Computed values

We ran r2SCAN+rVV10 on a polar o-phase (Pca21) Hf0.5Zr0.5O2 (100) film with 6 layers of metal ions and vacuum on both sides (polar axis c, Hf and Zr in alternate planes, with 1 × (O replaced by 2 Cl) on each face per 26 Å² cell) (remark: not checked against measurements) and found that its surface stress f along the 5.04 Å cell axis (f > 0 for tension) is -2.73 N/m, its diagonal component of the surface stress tensor perpendicular to the 5.04 Å lattice vector (tension taken as positive) is -4.78 N/m and its magnitude of the surface shear stress along the 5.04 Å cell edge is 1.80 N/m.